formula  space group  functional  remark  mixing energy relative to WO$_{3}$ and MoO$_{3}$ in the P4/nmm structure [meV atom⁻¹]
tetragonal ordered Mo$_{0.5}$W$_{0.5}$O$_{3}$  P4mm  DFT-PBE  doubtful: the cell and its end members may not have kept one structure  3.979